First-principles data

Formula; Space group; Case; Method; Remark; Result
InGaZnO4; P2/m; Mg on Zn's site next to interstitial O, with its cations ordered, in its lowest form at each charge; DD-r²SCAN; "the pair may not be bound; not checked against measurements"; "trap level Et − Ev (+1/0) 1.32 eV; pressure coefficient of the energy separation from the VBM up to the (+1/0) level -14 meV/GPa; pressure coefficient of EC − ε(+1/0) 37 meV/GPa"
isolated Pt atom on suspended defect-free single-layer 2H-MoS2, strained 4% biaxially in tension; -; transition-state structure for through-plane migration across the sheet; r²SCAN+rVV10; -; energy required to deform the sheet 5.46 eV
bare Ru(0001); -; "surface Ru atom (bonded to 9 Ru, and to O of the adsorbate; level with the adsorbate-free surface's top heavy atom; one of 2 alike) beside intact adsorbed CF3COOH, coverage 0.99 per nm²"; PBEsol ΔSCF on r²SCAN+rVV10 geometries; its lab check passed, but had no case like this; "Ru 3d5/2 core-electron binding energy (CEBE) from EF on a scale anchored to one measured line 279.83 eV; Ru 3d5/2 BE shift from the substrate signal -0.16 eV"
gaseous GaCl(OH)2; -; name: chlorodihydroxogallium; r²SCAN-D4//ωB97X-D3(BJ); not checked against measurements; "vertical ionization potential 11.05 eV; adiabatic ionisation energy 10.90 eV; electron affinity (adiabatic) 1.16 eV; VDE of the anion 2.54 eV"
CH3CH(CH3)NCHCHNC(CH)CH3 adsorbed on NiAl(110) exposing both Al and Ni atoms; -; -; rev-vdW-DF2; -; "smallest bond length between C of the adsorbate and Ni of the surface 2.00 angstrom; smallest bond length between C of the adsorbate and Al of the surface 2.25 angstrom; smallest bond length between N of the adsorbate and Al of the surface 1.89 angstrom; smallest bond length between N of the adsorbate and Ni of the surface 2.10 angstrom; longest C-C bond length in the adsorbate 1.53 angstrom; r_max(C–N), adsorbate-internal bonds 1.50 angstrom"
amorphous MoO3 with 4.1 OH per nm² (a model of molybdenum's native oxide); -; "reaction O-H* + MoO2Cl2 → O-MoO2Cl* + HCl at a full inhibitor layer of aniline (bound by aniline + OH* → C6H6N* + H2O; 2.7 per nm²), 1.46 nm² cell"; optB88-vdW//r²SCAN+rVV10; "not checked against measurements; one patch of a glass that a learned potential made"; "ΔEr for forming the adsorbed products from the non-interacting reactants -0.69 eV; ΔE, separated reactants → separated products -0.19 eV"
pair of neutral Br and Cd atoms in vacuum; -; lowest-energy electronic solution found, vs. two non-interacting atoms; scalar-relativistic CCSD(T); not checked against measurements; "interatomic potential energy U(r) at r = 1.6 Å 13.62 eV; interatomic potential energy U(r) at r = 1.8 Å 4.687 eV; interatomic potential energy U(r) at r = 2 Å 0.694 eV; interatomic potential energy U(r) at r = 2.2 Å -0.935 eV; interatomic potential energy U(r) at r = 2.4 Å -1.437 eV"
reaction Co(Me-amd)* + H* → Co* + HMe-amd* on Co(0001); -; HMe-amd: N,N'-dimethylacetamidine, Me-amd: N,N'-dimethylacetamidinate; rev-vdW-DF2; "the saddle is only one stage's, and another may be higher; DFT didn't follow the whole path"; "TS Co···N distance (bond cleavage) 1.97 angstrom; N-H separation at the saddle point for the nascent bond 1.55 angstrom; absolute value of the transition-state imaginary frequency, frozen slab 1070 1/cm; net Bader charge on the adsorbate in the activated complex -0.45 e; E_ZPE(TS) − E_ZPE(IS) -0.15 eV"
ion-pair production in the gas phase (e + MoH(CO) → Mo(CO)⁺ + H⁻ + e); -; -; PBE0-D3(BJ)//ωB97X-D3(BJ); not checked against measurements; 0 K thermochemical threshold energy 8.55 eV
the aqueous equilibrium [ZrCl(OH)3(H2O)2] + Cl⁻ + H⁺ ⇌ [ZrCl2(OH)2(H2O)2] + H2O; -; -; r²SCAN-D4/SMD//B3LYP-D4 with 12 explicit outer waters; not checked against measurements, and ωB97M-V/SMD's mean absolute error on binding constants is 1.8 log units; log K at 25 °C -0.6
I2 adsorbed on NiSi(111) exposing both Ni and Si atoms; -; -; rev-vdW-DF2; some starts fell apart, so it may be short-lived; "change in zero-point energy upon adsorption 0.01 eV; q_ads (Bader) -0.29 e; ΔΦ upon adsorption (1 adsorbate per 1.16 nm²) 0.95 eV; highest adsorbate normal-mode frequency (harmonic approximation) 127 1/cm"
La-doped HfO2/SiO2 on Si(001); -; "Si atom (bonded to 4 O at 1.59 to 1.66 Å; 2.4 Å into the amorphous SiO2 from the Si/SiO2 interface at the channel's upper face) in a stack"; r²SCAN ΔSCF on HSE06 geometries; "atoms' shifts narrowly missed their lab check; one small model of the interface; the frozen core made Si's shifts 12% too large in test molecules; includes this model's interface dipole"; silicon 2p binding energy minus its average over the interior of the Si layer 4.20 eV
reaction of HF with Y(OH)2(H2O)–OY(OH)2(H2O) (model compound for Y2O3) that cleaves the Y–O linkage in aqueous solution; -; pathway with the entering group first bound to the metal, at 1 M etchant with 3 more explicit waters; ωB97M-V/C-PCM//B3LYP-D4; "this method missed its lab check; the change with temperature is unreliable; the metal has fewer neighbors than in many solids, so may react far more easily than its film; the metal may hold too few waters; ωB97M-V's barriers on metals are below measured ones; forms with a further bridge, which can be much lower, were left out"; log10(k_Eyring/s⁻¹) per bond at 80 °C with 1 mol/L etchant 2.8
bare TiN(100); -; "bis(ethylcyclopentadienyl)ruthenium adsorbed on a full inhibitor layer of butylphosphonic acid (bound by BuPO3H2 → PC4H10O3* + ½ H2; 5.6 per nm²), 1.78 nm² cell"; r²SCAN+rVV10; "not checked against measurements; its electronic state is in doubt"; adsorption energy for molecular (undissociated) adsorption, negative if favorable -0.46 eV
zinc-blende GaP; F-43m; phosphorus vacancies, [defect] = 1×10²⁰ cm⁻³, q = +1, ignoring scattering from mobile carriers; PBEsol (partly with r²SCAN force constants) + T-matrix and Boltzmann transport; "the same calculation in r2SCAN missed its lab check on dopants that give free carriers; the defect's scattering is probably a little low; a lower structure may have been missed; this charge state may not be the stable one; rough, as an atom is too loosely held to be harmonic"; "kL (T = 200 K) 25.0 W/mK; kL (T = 400 K) 16.9 W/mK; kL (T = 600 K) 13.0 W/mK"
gaseous SiH3(SMe)⁻; -; doublet, in loosely held pieces, anion of: (methanethiolato)silane; ωB97X-D3(BJ); the ion is at best metastable; "Hirshfeld charge q(Si) 0.09 e; Hirshfeld Nα − Nβ for the Si atom 0.00"